Computed values

[PET-MAD-S 1.6 (machine-learned potential)] GaAlNP in Pmm2: formation energy per atom = -0.62 eV atom⁻¹
[SevenNet-0 (machine-learned potential)] hexagonal BiSbTe4 in P-6m2, no. 187 (remark: doubtful: it includes the strain energy of another functional's geometry): formation energy per atom = -0.07 eV atom⁻¹
[GGA-PBE] orthorhombic Bi3N5 in Imm2, no. 44: formation energy per atom = 1.47 eV atom⁻¹
[GGA-PBE] CSi9 in I-4: formation energy per atom = 0.06 eV atom⁻¹
[MACE-MPA-0 (machine-learned potential)] cubic BaSrHfTiO6 in F-43m, no. 216: formation energy per atom = -3.38 eV atom⁻¹
[GGA-PBEsol] rhombohedral Sc7InN8 in R-3m, no. 166 (remark: doubtful: it includes the strain energy of another functional's geometry): formation energy per atom = -2.07 eV atom⁻¹
[GGA-PBE] rhombohedral In5P2As2Sb in R3m, no. 160 (remark: doubtful: it includes the strain energy of another functional's geometry): formation energy per atom = -0.15 eV atom⁻¹
[GGA-PBE] tetragonal CrZr2N3 in I4/mmm, no. 139: formation energy per atom = -1.29 eV atom⁻¹
[MACE-MPA-0 (machine-learned potential)] tetragonal MgCuO2 in P4mm, no. 99 (remark: doubtful: it includes the strain energy of another functional's geometry): formation energy per atom = -1.48 eV atom⁻¹
[SevenNet-0 (machine-learned potential)] tetragonal In2PSb in P-4m2, no. 115: formation energy per atom = -0.12 eV atom⁻¹
[GGA-PBEsol] HfVO4 in P21/c: formation energy per atom = -2.98 eV atom⁻¹
[GGA-PBE] BaMnAs in P212121: formation energy per atom = -0.48 eV atom⁻¹
[PET-OMat-S (machine-learned potential)] orthorhombic Ni2Ag3Cu2Ga in Pmmm, no. 47: formation energy per atom = 0.04 eV atom⁻¹
[WC] rhombohedral NaSbOSe in R3m, no. 160: formation energy per atom = -0.94 eV atom⁻¹
[PET-OMat-S (machine-learned potential)] trigonal MnVAsSb in P3m1, no. 156: formation energy per atom = -0.13 eV atom⁻¹
[LDA] SiC in P63/mmc: formation energy per atom = 0.40 eV atom⁻¹; vs expt.: SiC (phase not stated): formation enthalpy = -65.3 kJ/mol (298 K, marked uncertain)
[rev-vdW-DF2] trigonal WReSTe3 in P3m1, no. 156: formation energy per atom = -0.04 eV atom⁻¹
[PET-MAD-S 1.6 (machine-learned potential)] hexagonal AgAl3 in P-6m2, no. 187: formation energy per atom = 0.00 eV atom⁻¹
[TPSS] monoclinic Ti4Si3Ge in P2/m, no. 10 (remark: doubtful: it includes the strain energy of another functional's geometry): formation energy per atom = -0.57 eV atom⁻¹
[PET-OMAD-S (machine-learned potential)] cubic TiSi5N8 in F-43m, no. 216: formation energy per atom = -1.14 eV atom⁻¹
[GGA-PBE] hexagonal Pd6GeSi2 in P-6, no. 174: formation energy per atom = -0.65 eV atom⁻¹
[AM05] monoclinic HfTiB2 in P21/m, no. 11 (remark: doubtful: it includes the strain energy of another functional's geometry): formation energy per atom = -0.79 eV atom⁻¹
[MACE-MPA-0 (machine-learned potential)] trigonal K2Sb2TiS6 in P-3, no. 147: formation energy per atom = -0.86 eV atom⁻¹
[r²SCAN] In5AlN6 in Pmm2: formation energy per atom = -0.30 eV atom⁻¹
[GGA-PBEsol] cubic HfZrMo4 in F-43m, no. 216: formation energy per atom = -0.15 eV atom⁻¹
[GGA-PBE] tetragonal SnSiO4 in P-421m, no. 113 (remark: doubtful: it includes the strain energy of another functional's geometry): formation energy per atom = -1.87 eV atom⁻¹
[r²SCAN+D3(BJ)] Ga4Se3S in P3m1: formation energy per atom = -0.71 eV atom⁻¹
[LDA] tetragonal K2CdF2Cl2 in P4/mmm, no. 123: formation energy per atom = -2.44 eV atom⁻¹
[GGA-PBE] Al2AsSb in P-4m2: formation energy per atom = -0.31 eV atom⁻¹
[SevenNet-l3i5 (machine-learned potential)] rhombohedral PtIrNiAl in R3m, no. 160: formation energy per atom = -0.31 eV atom⁻¹
[PET-OMat-S (machine-learned potential)] NbPtS4 in P2/m (remark: doubtful: it includes the strain energy of another functional's geometry): formation energy per atom = -0.52 eV atom⁻¹
[MACE-MPA-0+D3(BJ) (machine-learned potential)] ZnSnO3 in P2/c: formation energy per atom = -1.62 eV atom⁻¹